First-principles data

Task: estimate the HSE06 on r²SCAN geometries result for an O atom (bonded to 2 In and 2 Zn at 2.02 to 2.32 Å) in InGaZnO$_4$ (amorphous, low density, 5.53 g/cm³) (quenched, defect-free, sample ID 7) (remark: such values missed their lab check; a learned potential made the glass).
Answer: ¹⁷O QCC (C_Q) -2.96 MHz